transition-state theory on rev-vdW-DF2//r²SCAN+rVV10 run on amorphous Ta2O5 with 4.7 OH per 100 Å² of surface, H2O adsorbed on a full inhibitor layer of trimethoxy(propyl)silane (bound by Si(nPr)(OMe)3 + H* → SiC5H13O2* + CH4O; 1.6 per nm²), at a gas pressure of 10 Pa, in a 1.27 nm² simulation cell (remark: r2SCAN+rVV10 missed its lab check on layers' densities and losses; one patch of a glass that a learned potential made; the slab has a lower form) finished: log10(equilibrium coverage) of the molecularly adsorbed species at 250 °C, as a fraction of sites and with reactions neglected = -6.9
DFT (r2SCAN) run on amorphous indium gallium zinc oxide with an atomic ratio of In:Ga:Zn = 5:1:6, O atom (bonded to 1 Ga and 3 Zn; 3.48 Å from the defect) at interstitial H (charge +1; as a hydroxyl; nearest metals Zn at 2.3 Å, Zn at 2.5 Å, In at 2.5 Å, In at 2.7 Å and In at 2.9 Å) (remark: not checked against measurements; a learned potential made the glass; without the cell's charged background, about 0.2 eV higher per unit of positive charge; with the core hole its sign may differ) finished: O 1s BE shift (initial state only) vs. mean O BE of the defect-free film = 1.00 eV, O 1s binding energy shift in the initial-state approximation, relative to the same atom without the defect = 0.13 eV